Computed values

1. wurtzite GaN with 25% Be and 25% Ge on the cation sublattice, stress-free, one quasi-random Ga24Be12Ge12N48 cell: r2SCAN+rVV10 average Z*_Born(N) for directions perpendicular to c -2.54 e, mean c-axis Born effective charge of N -2.67 e